Computed values

[SCAN] BeCdSi₂As₄ (I-4, no. 82) (remark: doubtful: it includes the strain energy of another functional's geometry): formation energy from the elements = -0.19 eV/atom
[WC] LaCoSb₂ (P4/nmm, no. 129) (remark: doubtful: it includes the strain energy of another functional's geometry): formation energy from the elements = -0.67 eV/atom